Simulation summary

Formula  Space group  Case  Theory  Remark  Result
TaRu3IrCo3  P-4m2  neutral Co vacancy (next to 4 Co, 4 Ir and 4 Ru), 32-atom cell, from the pure elements  LDA  doubtful: it includes the strain energy of another functional's geometry  defect formation energy 2.52 eV
Y5Pd4In  P4/mmm  -  GGA-PBEsol  -  single-crystal elastic constant C33 116.2 GPa; single-crystal elastic constant C44 36.16 GPa; νH 0.331; vL (polycrystal) 4.248 km s⁻¹; shear sound speed (polycrystalline) 2.133 km s⁻¹; ΘD (elastic) 255.3 K
Mn4AlSnC2  P-6m2, no. 187  neutral vacant aluminum site, 32-atom simulation cell  mTASK  not the ground state  density of states N(E) averaged over approximately EF ± 0.4 eV 0.397 states/eV per atom; spin polarization P close to the Fermi level 6.47 %; largest local spin magnetic moment μ_spin 3.445 μ_B
CaSn2S5 (010) surface  P-1, no. 2  12.8 Å thick  HSE  -  IP 6.71 eV
Mg6Rh2Pd (0001) surface  P-3m1, no. 164  16.9 Å thick  r2SCAN+rVV10  doubtful: it includes the strain energy of another functional's geometry  γ_surf 1.24 J/m²
Fe3Si  Fm-3m  Cu substituting for Si, 25% Cu  HSE  -  density of states N(E) averaged over approximately EF ± 0.4 eV 0.414 states/eV per atom; spin polarization P close to the Fermi level -44.66 %; total magnetic moment per cell 34.32 μ_B; largest local spin magnetic moment μ_spin 3.064 μ_B
Ti3FeRh2  P4/mmm  (110) surface, 4.1 Å film  MACE-MPA-0 (machine-learned potential)  -  γ_surf 1.93 J/m²
GaAl3Sb4  P3m1  neutral Sb-on-Ga antisite, 32-atom cell, from the pure elements  r²SCAN  -  defect formation energy 1.83 eV
TiCo2Al  -  (100) film, ~9 Å thick, indexed on the ordered crystal's axes, outermost Al replaced by Ni  GGA-PBEsol  -  spin polarization P close to the Fermi level -31.67 %; largest local spin magnetic moment μ_spin 1.093 μ_B
Ca2Y3LuO8  Cm  -  HSE  doubtful: it includes the strain energy of another functional's geometry  energy relative to the composition-weighted average of CaLu2O4 and CaY2O4 in their Cmcm forms 0.576 meV/atom
SrMoN3  P1, no. 1  substitutional selenium on the nitrogen site (site 4 of 6), on 1 of 18 sublattice sites  PET-OMat-S (machine-learned potential)  -  substitution energy E_sub 0.82 eV
L10 AuCu  P4/mmm  Pb substituting for Au, 1 in 16  GAM  doubtful: this method may have relaxed the cell to another structure than the given one  density of states N(E) averaged over approximately EF ± 0.4 eV 0.293 states/eV per atom
PdCuIn4  I422, no. 97  -  r²SCAN  -  a-axis length 6.646 angstrom; c-axis lattice parameter 5.405 angstrom; calculated density 8.755 g/cm3; average nearest-neighbour interatomic distance 2.791 angstrom; minimum interatomic distance 2.702 angstrom
Sc5SeS5 (010) surface  P-1, no. 2  5.5 Å thick  WC  -  work function φ 3.61 eV
ScAu3O6  P-1, no. 2  substitutional platinum on the gold site (site 1 of 3), on 1 of 9 sublattice sites  rVV10  -  total magnetic moment per cell 0.999 μ_B; largest local spin magnetic moment μ_spin 0.440 μ_B
RbClF  I4/mmm, no. 139  -  SevenNet-l3i5 (machine-learned potential)  -  arithmetic mean of the Voigt and Reuss shear moduli 6.96 GPa; Hill Young's modulus EH 18.43 GPa; single-crystal elastic constant C11 30.10 GPa; single-crystal elastic constant C12 11.34 GPa; single-crystal elastic constant C13 7.71 GPa; single-crystal elastic constant C33 44.09 GPa